First-principles data

Compound & Symmetry & Case & Theory & Remark & Result \\
\hline
film of ScSb(100) (Fm$\bar{3}$m) on BaS(100) (Fm$\bar{3}$m) & - & - & r2SCAN+rVV10 with HSE06 band edges & this method failed a lab check: a barrier's change between two metals on one substrate & E$_{c}$ − E$_{F}$ at the interface 1.30 eV; E$_{F}$ − E$_{v}$ at the interface 1.77 eV \\
V(110) on ZrO2(001) (tetragonal zirconia structure) & - & - & r2SCAN+rVV10 & this method failed a lab check: a work of adhesion's change between two substrates & work of interfacial separation per unit area 2.99 J m⁻²; effective work of adhesion min(W$_{sep}$, 2γ_metal) 2.99 J m⁻²; contact angle (CA) 88.6 degrees \\
P42/mnm RuO2(100) on Im-3m Mo(110), fit 2 & - & - & r2SCAN+rVV10 & - & interface separation energy 4.88 J m⁻²; minimum distance across the interface d$_{min}$ 2.04 Å; work function of RuO$_{2}$ minus that of Mo 1.11 eV \\
film of Pd$_{3}$S(001) (Cmcm) on ZrO$_{2}$(100) (P4$_{2}$/nmc) & - & - & r2SCAN+rVV10 with HSE06 band edges & this method failed a lab check: a barrier's change between two metals on one substrate & E$_{c}$ − E$_{F}$ at the interface 2.13 eV; E$_{F}$ − E$_{v}$ at the interface 3.56 eV \\
YGe(001) (Cmcm) on top of MgCl$_{2}$(0001) (P$\bar{3}$m1) & - & - & r2SCAN+rVV10 & this method failed a lab check: work of separation & interface separation energy 0.215 J m⁻² \\
LiF(100) (Fm$\bar{3}$m) on top of Ba$_{2}$ZrO$_{4}$(001) (I4/mmm) & - & - & r2SCAN+rVV10 & - & interface separation energy 0.516 J m⁻²; minimum distance across the interface d$_{min}$ 1.92 Å; dipole-induced potential shift at the interface 0.643 eV \\
P42/nmc ZrO2(001) on C2/c SrSiO3(11-1) & - & - & r2SCAN+rVV10 & - & interface separation energy 0.897 J m⁻²; minimum distance across the interface d$_{min}$ 2.19 Å; dipole-induced potential shift at the interface 1.09 eV \\
CaF$_{2}$(110) (Fm$\bar{3}$m)/ZnSiAs$_{2}$(110) (I$\bar{4}$2d) heterojunction & - & - & r2SCAN+rVV10 with HSE06 band edges & - & valence band offset (CaF$_{2}$ relative to ZnSiAs$_{2}$) -5.63 eV; conduction band offset (CaF$_{2}$ relative to ZnSiAs$_{2}$) 2.17 eV \\
BaF$_{2}$(111) (Fm$\bar{3}$m)/AlP(110) (F$\bar{4}$3m) heterojunction & - & - & r2SCAN+rVV10 with HSE06 band edges & - & valence band offset (BaF$_{2}$ relative to AlP) -5.47 eV; conduction band offset (BaF$_{2}$ relative to AlP) 1.10 eV \\
film of YH$_{2}$(111) (Fm$\bar{3}$m) on CdAs$_{2}$(100) (I4$_{1}$22) & - & - & r2SCAN+rVV10 with HSE06 band edges & this method failed a lab check: a barrier's change between two metals on one substrate & E$_{c}$ − E$_{F}$ at the interface 0.00941 eV; E$_{F}$ − E$_{v}$ at the interface 0.900 eV \\
CdBr$_{2}$(0001) (P6$_{3}$mc) [4H polytype] on top of RbHoSe$_{2}$(0001) (R$\bar{3}$m) & - & - & r2SCAN+rVV10 & - & interface separation energy 0.253 J m⁻²; minimum distance across the interface d$_{min}$ 3.59 Å; dipole-induced potential shift at the interface 2.53 eV \\
Ca$_{2}$SiO$_{4}$(010) (Pnma) on top of RbLuSe$_{2}$(10$\bar{1}$4) (R$\bar{3}$m) & - & - & r2SCAN+rVV10 & - & interface separation energy 0.929 J m⁻²; minimum distance across the interface d$_{min}$ 2.09 Å; dipole-induced potential shift at the interface -0.754 eV \\
KO$_{3}$Ta & R$\bar{3}$, No. 148 & - & r2SCAN & - & net spin moment 0.00 Bohr magnetons per atom \\
Ru(0001) (P6$_{3}$/mmc) on top of BP(110) (F$\bar{4}$3m) & - & - & r2SCAN+rVV10 & - & minimum distance across the interface d$_{min}$ 2.12 Å; dipole-induced potential shift at the interface -0.129 eV \\
Er2MgIr3 & P4/mmm & (110) surface & r2SCAN & - & E$_{surf}$ 1.75 J m⁻² \\
BaSiF$_{6}$(10$\bar{1}$0) (R$\bar{3}$m) on top of SrGeO$_{3}$(10$\bar{1}$) (C2/c) & - & - & r2SCAN+rVV10 & - & interface separation energy 0.753 J m⁻²; minimum distance across the interface d$_{min}$ 2.47 Å; dipole-induced potential shift at the interface -0.156 eV \\
P-4m2 InGaSb2(100) [zincblende (110)] on Pnma YF3(010) & - & - & r2SCAN+rVV10 with HSE06 band edges & - & valence band offset (InGaSb$_{2}$ relative to YF$_{3}$) 6.48 eV; conduction band offset (InGaSb$_{2}$ relative to YF$_{3}$) -3.72 eV \\
B$_{6}$Ti$_{5}$ & Cmmm, No. 65 & - & r2SCAN & - & net spin moment 0.00 Bohr magnetons per atom \\
InGaN (12.5% In)–AlN heterointerface (substrate: Al$_{0.3125}$Ga$_{0.6875}$N(0001)) & - & - & HSE06 with spin–orbit coupling & this method failed a lab check: barrier for holes & valence band offset (In$_{0.125}$Ga$_{0.875}$N relative to AlN) 0.767 eV \\
diamond-cubic Ge & Fd-3m & - & HSE06 & - & m*$_{DOS}$,e (HSE06) 0.57 m_0; HSE06 Fermi surface complexity factor for electrons 9.8; effective mass m* of electrons along the axis of smallest mass from the HSE06 hybrid functional 0.12 m_0; maximum eigenvalue of the electron effective mass tensor at the HSE06 level 0.12 m_0; minimum vertical separation between the two lowest conduction bands near the CBM (HSE06) 2.18 eV; assured HSE06 conduction-band complexity factor 1 \\
monolayer WS2 on RuO2(110) & - & - & r2SCAN+rVV10 & - & work of adhesion W$_{adh}$ for rigid separation 0.429 J m⁻²; interface distance d 2.37 Å; contact work function 5.51 eV; ΔE$_{vac}$ on adding the sheet -0.186 eV \\
InGaAs (93.75% In)–In$_{0.5}$Al$_{0.25}$Ga$_{0.25}$As heterointerface (substrate: In$_{0.625}$Al$_{0.375}$As(001)) & - & - & HSE06 with spin–orbit coupling & - & conduction band offset (In$_{0.5}$Al$_{0.25}$Ga$_{0.25}$As relative to In$_{0.9375}$Ga$_{0.0625}$As) 0.392 eV; valence band offset (In$_{0.9375}$Ga$_{0.0625}$As relative to In$_{0.5}$Al$_{0.25}$Ga$_{0.25}$As) 0.198 eV; computed E$_{g}$(In$_{0.9375}$Ga$_{0.0625}$As) 0.341 eV; computed E$_{g}$(In$_{0.5}$Al$_{0.25}$Ga$_{0.25}$As) 0.932 eV \\
BaSiN$_{2}$(010) (Cmce) on top of GaN(11$\bar{2}$0) (P6$_{3}$mc) & - & - & r2SCAN+rVV10 & - & interface separation energy 0.514 J m⁻²; minimum distance across the interface d$_{min}$ 3.09 Å; dipole-induced potential shift at the interface -1.80 eV \\
Fm-3m SrF2(110) on Amm2 BaTiO3(100), fit 2 & - & - & r2SCAN+rVV10 with HSE06 band edges & - & valence band offset (SrF$_{2}$ relative to BaTiO$_{3}$) -2.37 eV; conduction band offset (SrF$_{2}$ relative to BaTiO$_{3}$) 3.19 eV \\
YCuO$_{2}$(10$\bar{1}$0) (P6$_{3}$/mmc)/SrSiO$_{3}$(100) (C2/c) heterojunction, coincidence cell 2 & - & - & r2SCAN+rVV10 with HSE06 band edges & - & valence band offset (YCuO$_{2}$ relative to SrSiO$_{3}$) 2.47 eV; conduction band offset (YCuO$_{2}$ relative to SrSiO$_{3}$) -0.0577 eV \\
TiSi$_{2}$(010) (Cmcm) on top of ScBO$_{3}$(10$\bar{1}$4) (R$\bar{3}$c) & - & - & r2SCAN+rVV10 & - & minimum distance across the interface d$_{min}$ 2.00 Å; dipole-induced potential shift at the interface 0.842 eV \\
Ba$_{2}$PbO$_{4}$(001) (I4/mmm)/Ca$_{4}$Al$_{6}$O$_{13}$(100) (I$\bar{4}$3m) heterojunction & - & - & r2SCAN+rVV10 with HSE06 band edges & - & valence band offset (Ba$_{2}$PbO$_{4}$ relative to Ca$_{4}$Al$_{6}$O$_{13}$) 0.436 eV; conduction band offset (Ba$_{2}$PbO$_{4}$ relative to Ca$_{4}$Al$_{6}$O$_{13}$) -2.75 eV \\
WC-type TaC & P-6m2 & - & r2SCAN & the magnetic order is undecided & net spin moment 0.00 Bohr magnetons per atom \\
F-43m ZnS(110) on Fm-3m Mg2Sn(110) & - & - & r2SCAN+rVV10 & - & interface separation energy 0.582 J m⁻²; minimum distance across the interface d$_{min}$ 2.42 Å; dipole-induced potential shift at the interface 1.17 eV \\
InPt$_{5}$Te$_{2}$ & I4/mmm, No. 139 & - & r2SCAN & - & mass density 13.35 g/cm³; energy relative to the most stable decomposition products -12 meV atom⁻¹; cohesive energy 4.84 eV/atom; total DOS at the Fermi energy 0.38 per eV per atom \\
CdS(110) (F$\bar{4}$3m) on top of PbS(110) (Fm$\bar{3}$m), coincidence cell 2 & - & - & r2SCAN+rVV10 & - & interface separation energy 0.883 J m⁻²; minimum distance across the interface d$_{min}$ 2.57 Å; dipole-induced potential shift at the interface 0.691 eV \\
ordered Mg$_{0.5}$Zn$_{0.5}$InNS & Pca2$_{1}$, No. 29 & - & an optimally tuned hybrid (PBE-based, with a spin-orbit correction) & - & computed difference between the minimum direct gap and the fundamental gap with the optimally tuned hybrid functional 0.00 eV \\